Within GGA-PBEsol, AlPtZr (space group P-62m, no. 189) (crystal structure from r2SCAN) is found to have a ρ₀λ product along a (constant mean free path approximation) of 26.4 ×10⁻¹⁶ Ω m², a product of bulk resistivity and electron mean free path for current along c, with constant mean free path of 9.42 ×10⁻¹⁶ Ω m² and a resistivity × mean free path (constant MFP, based on direction-averaged conductivity) of 16.5 ×10⁻¹⁶ Ω m².

a free pair of neutral osmium and platinum atoms (most stable electronic state found) was studied in scalar-relativistic r2SCAN, where its energy difference ΔE between the second-lowest and lowest electronic configurations found at a separation of 2 Å equals 0.57 eV and its energy difference ΔE between the second-lowest and lowest electronic configurations found at a separation of 2.2 Å equals 0.20 eV.

Within ωB97X-D3(BJ), gaseous Al(O)H (name: hydridooxoaluminium) is found to have a ZPVE of 0.251 eV.

Within r2SCAN+rVV10, the etch step (*O)SiF3 + HCl(g) → *OH + SiClF3(g) (HCl breaking the last Si-O back bond; once the site has reacted with 1 HF) on amorphous SiO$_2$ slab carrying 4.1 F atoms per nm² of surface (Si site, reactant r(Si-F) = 1.56, 1.57, 1.57 Å and r(Si-O) = 1.61 Å, rupture of the 1.61 Å bond, A$_{cell}$ = 1.45 nm²) (remark: one edge is a state of the slab's back; one patch of a glass that a learned potential made; one site of one small amorphous model; the surface is metastable, as it has a lower form) is found to have a vacuum-referenced energy of the slab's lowest unoccupied state after reaction and desorption of any volatile product of -2.52 eV.

La$_\text{Al}$ in α-aluminum(III) oxide (space group R-3c, no. 167) (charge +2, spin 1, about C1 symmetry, nucleus: Al with 6 O at 1.84 to 1.98 Å, 1.88 Å from the atom with the most spin) was studied in HSE (remark: the sign means little, as η is near 1), where its e²qQ/h of ²⁷Al equals 1.37 MHz and its electric field gradient asymmetry parameter equals 0.90.

Within r2SCAN+rVV10+SOC, Zr-site Mn in free-standing 1T-ZrS$_2$ single layer (remark: such values missed their lab check) is found to have a transition level ε(0/-) measured from the VBM of 1.01 eV, a transition level ε(0/-) measured down from the CBM of 0.48 eV, a charge-state transition energy E(0/-1) on the absolute vacuum scale of -5.74 eV, a transition level ε(-/2-) measured from the VBM of 1.57 eV, a transition level ε(-/2-) measured down from the CBM of -0.08 eV and a charge-state transition energy E(-1/-2) on the absolute vacuum scale of -5.19 eV.

Within r²SCAN, oxygen at the coincidence-lattice interface between Ru(0001) and the Si-terminated (111) face of cubic 3C-SiC (substitutional solute on the Ru sublattice at 0.4 Å from the interfacial plane, 0.76 nm² per solute, 4:3 supercell matching, rotation 30°, in-plane strain in SiC of 1.4% and 1.4%) (remark: not checked against measurements; an idealized interface, with no sites tried inside the SiC; the solute relaxes over 1 Å off that site) is found to have an energy change on moving the solute from an interstitial site in bulk Ru to the segregation site of -2.30 eV.

Within LAK on r2SCAN geometries, Y-doped In$_2$O$_3$ (Ia-3, 6.25% of In sites substituted, 1.9×10²¹ cm⁻³) (r2SCAN cell dimensions of the dopant-free crystal, periodic neutral dopants on 6-coordinate sites with O ligands, local point group 2, spin-orbit effects excluded) (remark: not checked against measurements; another form is close in energy, and other methods may prefer it) is found to have a change in energy with doping of the lowest level arising from valence band edge splitting of -0.102 eV, a spectral weight of the lowest sublevel of the split valence band edge of 17 %, an energy shift upon doping of the second-lowest component of the split valence band maximum of -0.015 eV and a share of the valence-band-edge spectral weight in the second-lowest split level of 76 %.

Within HSE06 on r2SCAN geometries, an H atom (neighbours Zn at 1.82 Å (which has 5 O), In at 1.97 Å (5 O), In at 2.11 Å (6 O); nearest O at 2.44 and 2.49 Å) at interstitial H (charge -1; as H on metal; nearest metals Zn at 1.8 Å, In at 2.0 Å, In at 2.1 Å, Zn at 3.2 Å and In at 3.3 Å) in amorphous indium gallium zinc oxide with an atomic ratio of In:Ga:Zn = 10:1:1 (remark: such values missed their lab check, which had only other elements; a learned potential made the glass; usually not the lowest form at this charge) is found to have a ²H quadrupole coupling constant C_Q of 0.042 MHz and a quadrupolar asymmetry parameter η$_Q$ of 0.70.

Within ωB97M-V//ωB97X-D3(BJ), gaseous ZrClBr (name: bromochlorozirconium) (remark: a ground state's spin is unsure) is found to have a ΔE$_{relax}$ (anion, neutral geometry → anion geometry) of -0.14 eV.

Within LAK with a full core hole on r2SCAN geometries, an O atom (neighbours Ga at 1.87 Å (which has 5 O), Zn at 1.92 Å (4 O), In at 2.04 Å (5 O); 2.71 Å from the defect) at an O vacancy (charge 0; the missing O was bonded to 1 In and 2 Ga; nearest metals In at 1.6 Å, Ga at 1.7 Å, Ga at 2.1 Å, Ga at 3.5 Å and Ga at 3.7 Å) in amorphous In-Ga-Zn oxide (In:Ga:Zn = 1:2:1) (1 eV broadening, energy scale calibrated to ZnO's measured peak) (remark: such values missed their lab check; a learned potential made the glass) is found to have an onset energy of the oxygen K-edge NEXAFS spectrum at the 0.25 Mb level of 531.52 eV, an O K-edge XAS centroid (528–548 eV) of 538.84 eV, an O K-edge XANES peak energy (peak 1 of 2) of 533.5 eV and an energy of the 2nd of 2 maxima in the oxygen K-edge X-ray absorption spectrum of 538.4 eV.

Within scalar-relativistic r2SCAN, a free pair of neutral oxygen and cadmium atoms (energies in the center-of-mass system, collision at zero impact parameter, lowest state found) (remark: not checked against measurements) is found to have a minimum internuclear distance at a collision energy of 1 eV of 1.566 Å, a minimum internuclear distance at a collision energy of 3 eV of 1.476 Å, a minimum internuclear distance at a collision energy of 10 eV of 1.315 Å, a minimum internuclear distance at a collision energy of 30 eV of 1.120 Å, a minimum internuclear distance at a collision energy of 100 eV of 0.876 Å and a minimum internuclear distance at a collision energy of 300 eV of 0.663 Å.